tetragonal ZrS in P4/nmm, tetragonal, (001) in-plane biaxial strain of -1.5% | GGA-PBEsol | calculated bandgap energy 0.00 eV; vs experiment: unstrained ZrS (NaCl type, Fm-3m): band gap = 0 eV (a metal, no gap)
trigonal Ga2AlP3 in P3m1, trigonal | CHGNet 0.3.0 (machine-learned potential) | average volume per atom 20.9 Å³ per atom
Zr2N2ClBr in Pmm2, on the lattice of Ti2N2ClBr | PET-OMat-S+D3(BJ) (machine-learned potential) | frequency of the lowest Γ-point optical mode (negative values denote imaginary frequencies) 47.28 cm-1
B1 PbS | GGA-PBEsol | calculated E_g (direct) 0.197 eV; vs experiment: smallest direct gap = 0.41 eV (rocksalt, 300 K)
tetragonal HgClI in P-4m2, tetragonal | LDA (remark: doubtful: it relaxed to a cell whose proportions differ from the given one's by over 8%) | enthalpy of formation -0.71 eV/atom
W4S3Se5 in P3m1 | HSE06@PBE | calculated bandgap energy 1.13 eV
orthorhombic AuPbAlAs2 in Pmmm, orthorhombic | SCAN | calculated bandgap energy 0.00 eV
SnSi4Ge5 in I-4m2, -1.5% biaxial strain in the (001) plane | GFN1-xTB (tight binding) (remark: doubtful: the gap is so narrow that the bands may be inverted) | effective mass of electrons 0.33 m0